Simulation summary

| compound | system | theory | IAO-derived charge of the tungsten center [e] | partial charge on the leaving oxygen from intrinsic atomic orbital analysis [e] |
|---|---|---|---|---|
| the second transition state in the aqueous cleavage of the W-O bond of WO2(OH)-OWO2OH (a cluster model of WO3) by H2PO4⁻ | 3 further explicit waters, etchant at 1 mol/L, a path on which the metal first binds the new group; at this point: W-O breaks | ωB97M-V/SMD//B3LYP-D4 | 2.08 | -0.81 |
| third transition state in the aqueous cleavage of the W-O bond of WO2(OH)-OWO2OH (a cluster model of WO3) by HF2⁻ with NH4⁺ | 3 further explicit waters, etchant at 1 mol/L, its parts already together, a path on which the metal first binds the new group; at this point: W-O breaks | ωB97M-V/SMD//B3LYP-D4 | 2.19 | -0.82 |